Computed values

With HSE06, we obtain for a substitutional Re atom in diamond cubic Si (charge 0, spin 1/2, about D2d symmetry, nucleus: Si with 4 Si at 2.35 to 2.37 Å, 3.86 Å from the atom with the most spin, mean of 4 alike) (remark: a mean over unlike nuclei or directions; the isotropic part lacks core polarization) an isotropic part of the ²⁹Si hyperfine tensor of -7.68 MHz and an axial spin-dipolar term b of the ²⁹Si A-tensor (A∥ = a_iso + 2b) of -1.08 MHz.
Calculations on an interstitial Ni atom in 4H-SiC (4H polytype, charge +1, spin 1/2, about Cs symmetry, nucleus: Si with 4 C at 1.85 to 2.00 Å and 1 Ni at 2.26 Å, 2.26 Å from the atom with the most spin) with HSE06 (remark: the isotropic part lacks core polarization) yield an isotropic part of the ²⁹Si hyperfine tensor of -1.10 MHz and an axial spin-dipolar term b of the ²⁹Si A-tensor (A∥ = a_iso + 2b) of -5.35 MHz.